Crystal, Case, Method, Remark, Result
bare Cu(111), "H2O adsorbed on a full inhibitor layer of isopropanol (bound by iPrOH → C3H7O* + ½ H2; 3.4 per nm²), 1.48 nm² cell, gas at 10 Pa", transition-state theory on r2SCAN+rVV10, this method missed its lab check on layers' densities and losses, "lg θeq for molecular adsorption at 250 °C, with no reactions considered -6.5"
amorphous SiO2 surface with an OH density of 4.1 nm⁻², "HfCl4 adsorbed on a full inhibitor layer of phenylphosphonic acid (bound by PhPO3H2 + OH* → PC6H6O3* + H2O; 3.4 per nm²), 1.45 nm² supercell", transition-state theory on r2SCAN+rVV10, not checked against measurements; one patch of a glass that a learned potential made; the slab has a lower form; with estimated vibrations, "molecular desorption activation energy from the local Arrhenius slope at 250 °C 1.54 eV; log10 of the attempt frequency for molecular desorption in s⁻¹ at 250 °C 18.0; lg(k_des/s⁻¹), molecular desorption, T = 150 °C -0.3; lg(k_des/s⁻¹), molecular desorption, T = 250 °C 3.2; lg(k_des/s⁻¹), molecular desorption, T = 350 °C 5.5"
bare Ru(0001) slab, "bis(ethylcyclopentadienyl)ruthenium adsorbed on a full inhibitor layer of CF3C2H4SH (bound by CF3C2H4SH → C3H4SF3* + ½ H2; 5.7 per nm²), less one molecule per cell,, 1.57 nm² supercell", transition-state theory on optB88-vdW//r2SCAN+rVV10, not checked against measurements; the reference layer relaxed to a lower form; with estimated vibrations, "molecular desorption activation energy from the local Arrhenius slope at 250 °C 0.84 eV; lg(k_des/s⁻¹), molecular desorption, T = 150 °C 8.2; lg(k_des/s⁻¹), molecular desorption, T = 250 °C 10.2; lg(k_des/s⁻¹), molecular desorption, T = 350 °C 11.4"
bare TiN(100) slab, "reaction Y(MeCp)3 → Y(MeCp)2* + MeCp* (Y(MeCp)3 = tris(methylcyclopentadienyl)yttrium) at a full inhibitor layer of aniline (bound by aniline → C6H6N* + ½ H2; 4.5 per nm²), 1.78 nm² supercell", optB88-vdW//r2SCAN+rVV10, "not checked against measurements; a surface atom is drawn up, over an unknown barrier; from a constrained structure, not a true saddle; its electronic state is in doubt", "TS energy relative to separated reactants 4.62 eV; activation energy from the adsorbed state 5.38 eV; ETS(inhibited) − ETS(uninhibited), each at its best site 5.32 eV"
bare a-HfO2, "reaction [C6H7N]* + HfCl4 → [C6H7N]·HfCl4* at a full inhibitor layer of aniline (bound by aniline → C6H6N* + H*; 1.7 per nm²), 1.19 nm² surface unit cell, gas-phase pressure of 10 Pa", transition-state theory on ωB97M-V//r2SCAN+rVV10, "not checked against measurements; an unconfirmed saddle; one patch of a glass that a learned potential made; the product can fall back, so it assumes a further step that takes 1 s; with estimated vibrations", "common logarithm of the net per-site reaction rate in s⁻¹ at 150 °C, competition from other reactions ignored -10.4; common logarithm of the net per-site reaction rate in s⁻¹ at 250 °C, competition from other reactions ignored -8.4; common logarithm of the net per-site reaction rate in s⁻¹ at 350 °C, competition from other reactions ignored -7.1"
bare W(110) slab, "tetrakis(dimethylamido)hafnium adsorbed on a full inhibitor layer of dichlorodimethylsilane (bound by SiMe2Cl2 → SiC2H6* + 2 Cl*; 2.0 per nm²), 1.48 nm² supercell", r2SCAN+rVV10, "the inhibitors move aside, over an unknown barrier", "d_min(H_molecule–W_surface) 2.26 angstrom; Δz of the precursor's Hf from the undisturbed layer's top heavy atom, positive above it 2.0 angstrom; net Bader charge on the adsorbed molecule 0.05 e"